Calculated properties

[transition-state theory on ωB97M-V//r2SCAN+rVV10] amorphous SiO2 surface with an OH density of 4.1 nm⁻², reaction O-H* + O-NbCl4* → (O)2NbCl3* + HCl (later ligand exchange; following O-H* + NbCl5 → O-NbCl4* + HCl; the grafted Nb is bonded to one O and one OH of the surface), 1.45 nm² cell (remark: r2SCAN+rVV10 missed its lab check on barriers; a higher saddle may lie on the way; one patch of a glass that a learned potential made; the products lie above the transition state): log10 of the rate constant of crossing the barrier in s⁻¹ (100 °C) = 5.1, log10 of the rate constant of crossing the barrier in s⁻¹ (200 °C) = 6.7, log10 of the rate constant of crossing the barrier in s⁻¹ (300 °C) = 7.6, log10 of the rate constant of crossing the barrier in s⁻¹ (400 °C) = 8.3
[HSE06] wurtzite gallium nitride in No. 186, lithium substitutional on gallium neighboring a lithium interstitial (Li(Ga)–Li(i)), charge +1, spin 1, about Cs symmetry, nucleus: Li with 4 N at 1.96 to 2.15 Å, 1 Li at 2.09 Å and 3 Ga at 2.48 to 2.51 Å, part of the defect, 2.0 Å from the atom with the most spin: isotropic ⁷Li hyperfine coupling a = 7.01 MHz, axial ⁷Li hyperfine coupling b (A∥ = a + 2b) = 2.10 MHz, quadrupole coupling eQVzz/h of ⁷Li = 0.24 MHz, field-gradient asymmetry η = 0.85, net spin on the atom (in its Voronoi cell) = 0.041 electrons, net s spin on the atom (in its PAW sphere) = 0.001 electrons
[rev-vdW-DF2] TaCl adsorbed on Si-terminated TaSi2(10-12) precovered with 15.7 Si per nm², 1.53 nm² cell (remark: this method missed its lab check on clean surfaces; an adsorbed state may be short-lived; the layer has a lower arrangement that the search missed; the layer is metastable): formation energy (against Ta(s), HCl(g) and H2(g)) = -2.32 eV
[PBEsol on HSE06 geometries] bixbyite indium oxide in No. 206, hafnium substitutional on indium neighboring a native oxygen interstitial (Hf(In)–O(i)), charge 0, spin 1/2, on the In site with 6 O at a mean 2.19 Å, about C1 symmetry, nucleus: Hf with 7 O at 2.01 to 2.21 Å, part of the defect, 2.01 Å from the atom with the most spin (remark: this charge is never the stable one): net spin on the atom (in its Voronoi cell) = -0.014 electrons
[r2SCAN+rVV10 with HSE06 band edges + a hydrogenic model with r2SCAN's band mass] GaAlSb2 in No. 115, boron substitutional on antimony (B(Sb)), an ordered alloy (remark: spin-orbit coupling matters here, and is left out): transition level above valence band (0/-1) = 0.02 eV, transition level below conduction band (0/-1) = 1.07 eV, transition level above valence band (-1/-2) = 0.09 eV, transition level below conduction band (-1/-2) = 1.01 eV
[PBE0-D3(BJ)/SMD//B3LYP-D4] neutral Si–N hydrolysis of SiF3-N(SiH3)2 (Si3N4 cluster model) in water, 4 further explicit waters, in pure water, associative path (remark: this method missed its lab check): Gibbs energy of the reactant complex relative to the separated reactants (25 °C) = 30.1 kJ/mol, Gibbs energy of the first intermediate relative to the separated reactants (adduct, 25 °C) = 5.4 kJ/mol, Gibbs energy of the second transition state relative to the separated reactants (H transfer, 25 °C) = 5.4 kJ/mol, Gibbs energy of the second intermediate relative to the separated reactants (adduct, 25 °C) = 6.2 kJ/mol, Gibbs energy of the third transition state relative to the separated reactants (H transfer, 25 °C) = 29.7 kJ/mol, Gibbs energy of the third intermediate relative to the separated reactants (adduct, 25 °C) = 9.6 kJ/mol
[one-shot HSE06 on r2SCAN+rVV10 orbitals and geometries] isolated slab with 6 metal-atom layers built from bulk Fm-3m HfO2 in the (100) orientation, with 2 H2O taken up on each face per 25 Å² cell (remark: not checked against measurements): energy of the crystal that it was cut from relative to the bulk monoclinic (P21/c) phase = 238.1 meV per cation
[ωB97M-V//ωB97X-D3(BJ)] gaseous NbF5(OMe2), name: (dimethyl ether)pentafluoroniobium: Nb 4d share of the extra electron's orbital in the relaxed anion = 71 %, F 2p share of the extra electron's orbital in the relaxed anion = 20 %, share of the extra electron's orbital in the relaxed anion that lies outside the free atoms' occupied shells = 9 %, root-mean-square radius of the extra electron's orbital in the relaxed anion = 1.3 Å
[r2SCAN-D4//ωB97X-D3(BJ)] gas-phase ligand-exchange reaction CuI + SiCl4 → CuCl + SiCl3I (remark: not checked against measurements; the saddle lies below the separated products): activation enthalpy at 298 K (from separated reactants, singlet path) = -9.2 kJ/mol
[r²SCAN] a-InZnO (In:Zn = 1:2), Zn atom (bonded to 4 O; 3.44 Å from the defect) at interstitial H (charge -1; as a hydroxyl; nearest metals Zn at 2.3 Å, Zn at 2.4 Å, In at 2.8 Å, Zn at 3.0 Å and In at 3.0 Å) (remark: not checked against measurements; a learned potential made the glass; it may ionize in a larger cell; metals trap two of the electrons, and in HSE06 such forms are almost never as stable as charge +1; without the cell's charged background, about 0.2 eV higher per unit of positive charge; with the core hole its sign may differ): initial-state Zn 1s binding-energy shift (relative to its element's mean in the defect-free film) = 0.04 eV, initial-state Zn 1s binding-energy shift (relative to the same atom without the defect) = -0.07 eV
[ωB97X-D3(BJ)] exit-channel complex of the gas-phase CrO2Cl2 + AlI3 → CrO2ClI + AlClI2 ligand exchange, singlet: entropy at 298 K and 1 bar relative to the separated reactants = -162.9 J/(mol K), O-Al distance (additional bond between the two reactants) = 1.91 Å, O-Al Mayer bond order (additional bond between the two reactants) = 0.54, total Hirshfeld charge on the first reactant's atoms = -0.10 e
[r2SCAN+rVV10//rev-vdW-DF2] CH3CCH3(ads) → CH3CCH2(ads) + H(ads) on Al/Cu-terminated θ-CuAl2(101) (remark: not checked against measurements): reaction energy (each species adsorbed separately) = -0.31 eV
[transition-state theory on HSE06-D3(BJ)//r2SCAN+rVV10 with a CCSD(T) cluster correction] Br-Si(100) surface (2×1, 1 Br on each dimer atom), etch step (*Si)2(*SiBr)SiBr + MeOH(g) → (*Si)2(*SiBr)Si(OCH3) + HBr(g) (MeOH replacing Br), 1.18 nm² cell (remark: r2SCAN+rVV10 missed its lab check on barriers): log10 of the rate of crossing the barrier in s⁻¹ (from the gas at 1 Torr, per free site, 25 °C) = -11.9, log10 of the rate of crossing the barrier in s⁻¹ (from the gas at 1 Torr, per free site, 250 °C) = -6.6, log10 of the rate of crossing the barrier in s⁻¹ (from the gas at 1 Torr, per free site, 600 °C) = -3.6, log10 of the rate constant of crossing the barrier in s⁻¹ (from the adsorbed state, 25 °C) = -5.4, log10 of the rate constant of crossing the barrier in s⁻¹ (from the adsorbed state, 250 °C) = 1.1
[PBE0-D3(BJ)//ωB97X-D3(BJ)] gas-phase dissociative electron attachment e⁻ + MgCp(tBu) → Mg(tBu)⁻ + Cp (remark: not checked against measurements): thermochemical threshold energy at 0 K = 2.48 eV
[r²SCAN] tantalum trialuminide (TaAl3) in No. 139, D022 structure, in tension along [100], other stresses relaxed: transverse strain (along [010], at 1% tensile strain) = -0.3 %, transverse strain (along [010], at 2.5% tensile strain) = -0.8 %, transverse strain (along [010], at 5% tensile strain) = -1.6 %, transverse strain (along [010], at 7.5% tensile strain) = -2.3 %, transverse strain (along [010], at 10% tensile strain) = -3.2 %, transverse strain (along [010], at 12.5% tensile strain) = -4.3 %
[r²SCAN] oxygen vacancy with 2 incorporated fluorine atoms near the interface of monoclinic HfO2(001) on amorphous SiO2, 2.5 Å into the monoclinic HfO2 from interface 1 (remark: one site in one model; not checked against measurements): binding energy (positive if bound) relative to 2 free F atoms (charge +1 before and after) = 9.34 eV, binding energy (positive if bound) relative to 2 free F atoms (charge 0 before and after) = 11.72 eV, binding energy (positive if bound) relative to 2 free F atoms (Fermi level at the VBM of monoclinic HfO2) = 6.53 eV, binding energy (positive if bound) relative to 2 free F atoms (Fermi level at mid-gap of monoclinic HfO2) = 10.75 eV, binding energy (positive if bound) relative to 2 free F atoms (Fermi level at the CBM of monoclinic HfO2) = 11.39 eV
[r2SCAN ΔSCF] HZO (HfZrO4) in No. 7, lanthanum substitutional on zirconium neighboring a silicon substitutional on hafnium (La(Zr)–Si(Hf)), polar orthorhombic phase, Hf and Zr in alternate (001) planes, charge -1, atom: Zr with 8 O at 2.01 to 2.38 Å, 3.5 Å from the defect (remark: such values missed their lab check, which had only other elements): core-level Zr 3d binding-energy shift (relative to the perfect crystal) = 0.03 eV, initial-state part of the Zr 3d shift (relative to the perfect crystal) = 0.09 eV, final-state (screening) part of the Zr 3d shift (relative to the perfect crystal) = -0.06 eV
[a mean-field microkinetic model on optB88-vdW//rev-vdW-DF2 (worse than guessing on published processes)] Mo5Si3-on-Mo5Si3(110) thermal ALD (Si-terminated starting surface, MoCl5 pulse then SiH2I2 pulse), doses: 10 Pa for 2 s then 100 Pa for 10 s, with 5 s purges (remark: this model missed its lab check; some by-products' volatility is assumed; no growth of Mo5Si3; that may be false, as this functional puts deposition too far uphill): net Mo growth per cycle (100 °C) = 0.00 atoms/nm², net Si growth per cycle (100 °C) = 0.00 atoms/nm²
[r²SCAN] rutile (titanium dioxide), osmium substitutional on titanium (Os(Ti)), net spin 1 μB at charge -1 and 0 μB at charge -2 (remark: the spin is unsure; depends on the cell's size; such energies were too low in their lab check): vertical photoionization energy (electron release from charge -2) = 0.51 eV
[r2SCAN-D4//ωB97X-D3(BJ)] gas-phase abstraction Rh(cod)Cp + F → Rh(cyclo[CH2CH2CHCHCH2CHCHCH])Cp + HF, cod: 1,5-cyclooctadiene (remark: the same calculation in ωB97M-V missed its lab check on transition metals' reaction enthalpies): reaction enthalpy at 298 K = -203.4 kJ/mol
[r²SCAN] 3C-SiC in F-43m, Sc on Si's site, net spin 0 μB at charge +1 and 1 μB at charge 0 (remark: the spin is unsure; may be a broken-symmetry spin state; one charge would lose its carrier to a band; such energies were too low in their lab check): vertical emission energy if radiative (electron capture at charge +1) = 1.66 eV, vertical photoionization energy (hole release from charge +1) = 0.07 eV
[r²SCAN] K on Ta's site in amorphous Ta4N, mean over sites (remark: a learned potential made the glass): Bader charge of K = 0.48 e, Bader volume of K = 13.8 Å³, magnetic moment of K = 0 μB, distance from K to its nearest atom = 2.46 Å
[LAK on r2SCAN geometries] amorphous In-Ga oxide (In:Ga = 3:1), metal atom (of those within 4 Å) whose 1s level changes most at interstitial H (charge +1) (remark: such values missed their lab check; a learned potential made the glass; some sites aren't minima in HSE06; some sites include a lasting rearrangement of the glass): size of the quadrupole coupling C_Q of ⁷¹Ga (mean over 8 sites where that is Ga) = 18.7 MHz, size of the quadrupole coupling C_Q of ⁷¹Ga (lowest of 8 sites where that is Ga) = 12.9 MHz, size of the quadrupole coupling C_Q of ⁷¹Ga (highest of 8 sites where that is Ga) = 26.5 MHz, scatter (1σ) of the size of the quadrupole coupling C_Q of ⁷¹Ga (over 8 sites where that is Ga) = 4.6 MHz, size of the quadrupole coupling C_Q of ⁷¹Ga (mean over the 4 sites where it's bonded to 4 O) = 21.0 MHz, size of the quadrupole coupling C_Q of ⁷¹Ga (mean over the 3 sites where it's bonded to 5 O) = 16.5 MHz
[RPBE + harmonic transition-state theory on rescaled r2SCAN geometries and vibrations] trimolybdenum silicide (Mo3Si) in No. 223, diffusion of interstitial bromine (remark: not checked against measurements; the small cell strains the interstitial, raising its energy; the small cell strains the saddle, raising its energy; most of the impurity would be trapped at vacancies, so a measured diffusivity would be lower): log10 of the diffusivity in m²/s (100 °C) = -8.3, log10 of the diffusivity in m²/s (400 °C) = -7.7, log10 of the diffusivity in m²/s (800 °C) = -7.5, activation energy of diffusion (Arrhenius slope at 400 °C) = 0.10 eV, log10 of the diffusion prefactor D0 in m²/s (400 °C) = -7.0